Relaxed structures from a DFT study of the aqueous cleavage of the Mo-O bond of MoO2(OH)-OMoO2OH (a cluster model of MoO3) by HF; no further explicit waters

They can include metastable forms and fragments. Learned potentials proposed many of the starting structures.

The reactants' complex (1 F, 3 H, 2 Mo and 7 O atoms, singlet), relaxed in B3LYP-D4 in a continuum of water:
13
pbc="F F F"
O 1.809 2.579 -0.269
Mo 1.144 1.082 -0.678
O -0.439 1.341 -1.294
O 2.159 0.243 -1.99
O 1.023 0.017 0.85
Mo -0.323 -0.929 1.791
O -1.291 0.183 2.63
O 0.374 -1.99 2.915
O -1.349 -1.929 0.605
F -2.504 -0.125 -1.168
H 3.083 0.509 -2.156
H -1.959 -1.431 0.011
H -1.725 0.449 -1.247

The products' complex (1 F, 3 H, 2 Mo and 7 O atoms, singlet), relaxed in B3LYP-D4 in a continuum of water:
13
pbc="F F F"
O 1.51 1.606 2.854
Mo 0.807 0.932 1.466
O 1.844 1.152 0.14
O -0.814 1.804 1.166
O 0.535 -0.935 1.62
Mo -0.631 -0.632 -2.023
O -1.693 -1.373 -3.11
O -1.453 0.671 -1.306
O -0.171 -1.893 -0.766
F 0.855 0.013 -2.964
H -1.196 1.637 0.271
H 0.066 -1.63 0.172
H 0.342 -1.351 2.481

An intermediate (1 F, 3 H, 2 Mo and 7 O atoms, singlet), relaxed in B3LYP-D4 in a continuum of water:
13
pbc="F F F"
O 1.493 0.167 -2.556
Mo 0.697 -0.856 -1.463
O 1.827 -1.38 -0.298
O -0.013 -2.358 -2.32
O -0.628 0.097 -0.568
Mo -0.997 1.385 0.79
O 0.205 2.562 0.696
O -2.367 2.091 0.082
O 0.206 -0.189 1.958
F -1.662 1.404 2.573
H -0.21 -2.332 -3.275
H 0.487 0.034 2.86
H 0.962 -0.623 1.521
